Simulation summary

Calculations on the dissociation of adsorbed SiBr3 into adsorbed SiBr2 and Br on Mo(110) with harmonic transition-state theory on r2SCAN+rVV10//rev-vdW-DF2 (remark: the same calculation in rev-vdW-DF2 missed its lab check on barriers; the saddle is mainly another motion than the bond's breaking; further bonds break past the saddle) yield a decadic logarithm of the forward rate coefficient in s⁻¹ at 200 °C of 11.7, a decadic logarithm of the forward rate coefficient in s⁻¹ at 300 °C of 11.8, a decadic logarithm of the forward rate coefficient in s⁻¹ at 400 °C of 11.9 and a common logarithm of the rate constant of the back reaction in s⁻¹ per site, at 300 °C and unit coverages of -7.4.
Calculations on the dissociation of adsorbed CH2CHCHCH2O into adsorbed CH2CHCCH2O and H on Ru(10-15) with harmonic transition-state theory on optB88-vdW//rev-vdW-DF2 (remark: the same calculation in rev-vdW-DF2 missed its lab check on barriers) yield a decadic logarithm of the forward rate coefficient in s⁻¹ at 200 °C of 6.1, a decadic logarithm of the forward rate coefficient in s⁻¹ at 300 °C of 7.2, a decadic logarithm of the forward rate coefficient in s⁻¹ at 400 °C of 8.0 and a common logarithm of the rate constant of the back reaction in s⁻¹ per site, at 300 °C and unit coverages of 7.1.
With harmonic transition-state theory on rev-vdW-DF2, we obtain for the reaction Rh(acac)(CO)2* + O* → Rh(acac)(CO)* + CO2* on Rh(111) precovered with 5.1 O per nm² (1.57 nm² cell, acac: acetylacetonate) (remark: this method missed its lab check on clean surfaces' barriers; the barrier may be too low, as DFT didn't follow the whole path; DFT didn't follow the whole path; may be too fast, as any rise to the separated fragments isn't counted) a log10(kf/s⁻¹) at 200 °C, per site at unit coverages of -1.1, a log10(kf/s⁻¹) at 300 °C, per site at unit coverages of 1.4 and a log10(kf/s⁻¹) at 400 °C, per site at unit coverages of 3.2.
Calculations on SiF2CH3(a) → CH3(a) + SiF2(a) on the iridium (111) surface with harmonic transition-state theory on RPBE//rev-vdW-DF2 yield a decadic logarithm of the forward rate coefficient in s⁻¹ at 200 °C of 5.8, a decadic logarithm of the forward rate coefficient in s⁻¹ at 300 °C of 6.9, a decadic logarithm of the forward rate coefficient in s⁻¹ at 400 °C of 7.7 and a common logarithm of the rate constant of the back reaction in s⁻¹ per site, at 300 °C and unit coverages of 5.3.